Simulation summary

Within MACE-MPA-0 (machine-learned potential), FeAuF6 (R-3) (-0.8% biaxial strain in the (10-10) plane) is found to have an energy relative to the unstrained cell of -25.17 meV/atom and a mean in-plane stress, positive in tension of 1.010 GPa.
Cu2CdSiS2Te2 (#5) (+2% uniaxial strain along [001]) was studied in r2SCAN+D3(BJ)-ATM, where its energy relative to the unstrained cell equals 1.400 meV/atom and its uniaxial stress, positive in tension equals 0.998 GPa.